DFT results

Compound & Space group & expt. & Theory & Result \\
\hline
NaUVO5 & C2/c & - & r²SCAN+U shifted to the HSE06 gap & refractive index in the long-wavelength limit 2.11; high-frequency dielectric constant ε$_∞$ 4.47; refractive index at a wavelength of 589 nm 2.42; optical birefringence (λ → ∞) 0.133; optical anisotropy Δn (589 nm) 0.326; threshold energy for direct absorption of 1 per micrometer 2.26 eV \\
Sr4Bi3F17 & P1 & - & r²SCAN shifted to the HSE06 gap & refractive index in the long-wavelength limit 1.67; high-frequency dielectric constant ε$_∞$ 2.78; refractive index at a wavelength of 589 nm 1.69; optical birefringence (λ → ∞) 0.004; optical anisotropy Δn (589 nm) 0.004; constringence 51 \\
F$_6$FeK$_2$ & C2/m & - & r²SCAN+U shifted to the HSE06 gap & refractive index in the long-wavelength limit 1.63; high-frequency dielectric constant ε$_∞$ 2.64; refractive index at a wavelength of 589 nm 1.75; optical birefringence (λ → ∞) 0.124; optical anisotropy Δn (589 nm) 0.278; threshold energy for direct absorption of 1 per micrometer 2.26 eV \\
CsBiMgSe3 & P21/m & - & r²SCAN shifted to the HSE06 gap+SOC & refractive index in the long-wavelength limit 2.64; high-frequency dielectric constant ε$_∞$ 6.95; refractive index at a wavelength of 589 nm 3.45; optical birefringence (λ → ∞) 0.345; optical anisotropy Δn (589 nm) 1.190; threshold energy for direct absorption of 1 per micrometer 1.89 eV \\
C15H17F2NO & P-1 & - & r²SCAN+rVV10 shifted to the HSE06 gap & refractive index in the long-wavelength limit 1.67; high-frequency dielectric constant ε$_∞$ 2.78; refractive index at a wavelength of 589 nm 1.69; optical birefringence (λ → ∞) 0.150; optical anisotropy Δn (589 nm) 0.167; constringence 39 \\
O$_5$PPbSb & P-1 & - & r²SCAN shifted to the HSE06 gap & refractive index in the long-wavelength limit 2.00; high-frequency dielectric constant ε$_∞$ 3.99; refractive index at a wavelength of 589 nm 2.05; optical birefringence (λ → ∞) 0.072; optical anisotropy Δn (589 nm) 0.081; constringence 28 \\
AgAlCl5 & C2/c & - & r²SCAN+rVV10 shifted to the HSE06 gap & refractive index in the long-wavelength limit 2.21; high-frequency dielectric constant ε$_∞$ 4.86; refractive index at a wavelength of 589 nm 2.01; optical birefringence (λ → ∞) 0.896; optical anisotropy Δn (589 nm) 0.882; threshold energy for direct absorption of 1 per micrometer 1.46 eV \\
CoCr$_3$Li$_4$O$_8$ & P2/m & - & r²SCAN+U shifted to the HSE06 gap & refractive index in the long-wavelength limit 2.07; high-frequency dielectric constant ε$_∞$ 4.28; refractive index at a wavelength of 589 nm 2.12; optical birefringence (λ → ∞) 0.163; optical anisotropy Δn (589 nm) 0.184; constringence 27 \\
H$_2$InRb & Cmcm & - & r²SCAN shifted to the HSE06 gap & refractive index in the long-wavelength limit 2.32; high-frequency dielectric constant ε$_∞$ 5.37; refractive index at a wavelength of 589 nm 2.54; optical birefringence (λ → ∞) 0.958; optical anisotropy Δn (589 nm) 1.491; threshold energy for direct absorption of 1 per micrometer 1.52 eV \\
chromia (Cr$_2$O$_3$) & R-3 & Cr2O3 (R-3c): electronic permittivity 6.5 (square of refractive index); Cr2O3 (eskolaite, R-3c): refractive index 2.5 (approximate value) & r²SCAN+U shifted to the HSE06 gap & refractive index in the long-wavelength limit 2.18; high-frequency dielectric constant ε$_∞$ 4.76; refractive index at a wavelength of 589 nm 2.24; optical birefringence (λ → ∞) 0.031; optical anisotropy Δn (589 nm) 0.033; constringence 26 \\
CsKPdTe$_2$ & Imm2 & - & r²SCAN+rVV10 shifted to the HSE06 gap & refractive index in the long-wavelength limit 2.59; high-frequency dielectric constant ε$_∞$ 6.73; refractive index at a wavelength of 589 nm 3.45; optical birefringence (λ → ∞) 0.899; optical anisotropy Δn (589 nm) 2.201; threshold energy for direct absorption of 1 per micrometer 2.14 eV \\
La4MnOSe6 & P63mc & - & r²SCAN shifted to the HSE06 gap & refractive index in the long-wavelength limit 2.65; high-frequency dielectric constant ε$_∞$ 7.00; refractive index at a wavelength of 589 nm 2.84; optical birefringence (λ → ∞) 0.032; optical anisotropy Δn (589 nm) 0.046; constringence 10 \\
AgV$_2$O$_6$H & C2/c & - & r²SCAN shifted to the HSE06 gap & refractive index in the long-wavelength limit 2.09; high-frequency dielectric constant ε$_∞$ 4.36; refractive index at a wavelength of 589 nm 2.20; optical birefringence (λ → ∞) 0.182; optical anisotropy Δn (589 nm) 0.230; constringence 12 \\
H$_2$I$_3$Pu & P-1 & - & r²SCAN+rVV10 shifted to the HSE06 gap & refractive index in the long-wavelength limit 1.91; high-frequency dielectric constant ε$_∞$ 3.63; refractive index at a wavelength of 589 nm 1.98; optical birefringence (λ → ∞) 0.179; optical anisotropy Δn (589 nm) 0.247; threshold energy for direct absorption of 1 per micrometer 2.81 eV \\
AcBiV2O8 & I-4m2 & - & r²SCAN shifted to the HSE06 gap & refractive index in the long-wavelength limit 2.11; high-frequency dielectric constant ε$_∞$ 4.44; refractive index at a wavelength of 589 nm 2.17; optical birefringence (λ → ∞) 0.199; optical anisotropy Δn (589 nm) 0.222; constringence 24 \\
Cl$_6$Fr$_3$Np & C2/m & - & r²SCAN+rVV10 shifted to the HSE06 gap & refractive index in the long-wavelength limit 1.64; high-frequency dielectric constant ε$_∞$ 2.70; refractive index at a wavelength of 589 nm 1.66; optical birefringence (λ → ∞) 0.031; optical anisotropy Δn (589 nm) 0.036; constringence 41 \\
FeH$_6$Sr$_2$ & Fm-3m & - & r²SCAN shifted to the HSE06 gap & refractive index in the long-wavelength limit 1.91; high-frequency dielectric constant ε$_∞$ 3.64; refractive index at a wavelength of 589 nm 1.95; constringence 34; threshold energy for direct absorption of 1 per micrometer 4.16 eV; calculated offset of the absorption onset above the band gap 0.43 eV \\
Al$_2$GeN$_4$Zn & I-42m & - & r²SCAN shifted to the HSE06 gap & refractive index in the long-wavelength limit 2.12; high-frequency dielectric constant ε$_∞$ 4.52; refractive index at a wavelength of 589 nm 2.17; optical birefringence (λ → ∞) 0.008; optical anisotropy Δn (589 nm) 0.007; constringence 33 \\
Ac$_3$MoN$_5$ & I4/mcm & - & r²SCAN shifted to the HSE06 gap & refractive index in the long-wavelength limit 2.76; high-frequency dielectric constant ε$_∞$ 7.60; refractive index at a wavelength of 589 nm 3.03; optical birefringence (λ → ∞) 0.087; optical anisotropy Δn (589 nm) 0.159; threshold energy for direct absorption of 1 per micrometer 2.24 eV \\
CsF$_5$Hg$_2$ & Immm & - & r²SCAN shifted to the HSE06 gap & refractive index in the long-wavelength limit 1.71; high-frequency dielectric constant ε$_∞$ 2.92; refractive index at a wavelength of 589 nm 1.74; optical birefringence (λ → ∞) 0.048; optical anisotropy Δn (589 nm) 0.058; constringence 33 \\
AsCaSe$_3$ & P1 & - & r²SCAN+rVV10 shifted to the HSE06 gap & refractive index in the long-wavelength limit 2.98; high-frequency dielectric constant ε$_∞$ 8.87; refractive index at a wavelength of 589 nm 3.63; optical birefringence (λ → ∞) 0.592; optical anisotropy Δn (589 nm) 0.997; threshold energy for direct absorption of 1 per micrometer 1.92 eV \\
As$_2$Cs$_4$O$_7$ & C2 & - & r²SCAN shifted to the HSE06 gap & refractive index in the long-wavelength limit 1.67; high-frequency dielectric constant ε$_∞$ 2.78; refractive index at a wavelength of 589 nm 1.69; optical birefringence (λ → ∞) 0.018; optical anisotropy Δn (589 nm) 0.018; constringence 51 \\
Li2Cu2US4 & C2/m & - & r²SCAN shifted to the HSE06 gap & refractive index in the long-wavelength limit 2.58; high-frequency dielectric constant ε$_∞$ 6.67; refractive index at a wavelength of 589 nm 2.95; optical birefringence (λ → ∞) 0.402; optical anisotropy Δn (589 nm) 0.957; threshold energy for direct absorption of 1 per micrometer 1.83 eV \\
In$_7$IrO$_8$V & F-43m & - & r²SCAN shifted to the HSE06 gap & refractive index in the long-wavelength limit 2.37; high-frequency dielectric constant ε$_∞$ 5.61; refractive index at a wavelength of 589 nm 2.52; threshold energy for direct absorption of 1 per micrometer 2.27 eV; calculated offset of the absorption onset above the band gap 0.49 eV; threshold energy for direct absorption of 10 per micrometer 3.34 eV \\
CsH$_5$O$_6$P$_2$ & C2/c & - & r²SCAN shifted to the HSE06 gap & refractive index in the long-wavelength limit 1.53; high-frequency dielectric constant ε$_∞$ 2.33; refractive index at a wavelength of 589 nm 1.54; optical birefringence (λ → ∞) 0.035; optical anisotropy Δn (589 nm) 0.036; constringence 73 \\
Ag3Cd2RuO6 & C2/m & - & r²SCAN shifted to the HSE06 gap & refractive index in the long-wavelength limit 2.63; high-frequency dielectric constant ε$_∞$ 6.89; refractive index at a wavelength of 589 nm 3.10; optical birefringence (λ → ∞) 0.013; optical anisotropy Δn (589 nm) 0.478; threshold energy for direct absorption of 1 per micrometer 1.72 eV \\
yttrium molybdate (Y$_2$Mo$_3$O$_{12}$) & P-42$_1$m & refractive index 2.043 (tetragonal, at 533 nm, along c) & r²SCAN shifted to the HSE06 gap & refractive index in the long-wavelength limit 1.90; high-frequency dielectric constant ε$_∞$ 3.62; refractive index at a wavelength of 589 nm 1.95; optical birefringence (λ → ∞) 0.027; optical anisotropy Δn (589 nm) 0.031; constringence 29 \\
Cl$_8$Co$_2$KSb & R-3 & - & r²SCAN+U+rVV10 shifted to the HSE06 gap & refractive index in the long-wavelength limit 1.93; high-frequency dielectric constant ε$_∞$ 3.72; refractive index at a wavelength of 589 nm 2.00; optical birefringence (λ → ∞) 0.020; optical anisotropy Δn (589 nm) 0.024; constringence 17 \\
F$_5$Ni$_3$O & P1 & - & r²SCAN+U shifted to the HSE06 gap & refractive index in the long-wavelength limit 1.68; high-frequency dielectric constant ε$_∞$ 2.82; refractive index at a wavelength of 589 nm 1.73; optical birefringence (λ → ∞) 0.044; optical anisotropy Δn (589 nm) 0.052; constringence 15 \\
IrPS & P213 & - & r²SCAN shifted to the HSE06 gap & refractive index in the long-wavelength limit 3.47; high-frequency dielectric constant ε$_∞$ 12.0; refractive index at a wavelength of 589 nm 3.78; constringence 9.7; threshold energy for direct absorption of 1 per micrometer 3.20 eV; calculated offset of the absorption onset above the band gap 0.49 eV \\
AcGeO$_5$Sc & C2/c & - & r²SCAN shifted to the HSE06 gap & refractive index in the long-wavelength limit 1.89; high-frequency dielectric constant ε$_∞$ 3.56; refractive index at a wavelength of 589 nm 1.92; optical birefringence (λ → ∞) 0.074; optical anisotropy Δn (589 nm) 0.080; constringence 46 \\
Cl$_6$MnPb$_2$ & P4$_2$/mnm & - & r²SCAN+U+rVV10 shifted to the HSE06 gap & refractive index in the long-wavelength limit 1.97; high-frequency dielectric constant ε$_∞$ 3.87; refractive index at a wavelength of 589 nm 2.03; optical birefringence (λ → ∞) 0.044; optical anisotropy Δn (589 nm) 0.046; constringence 21 \\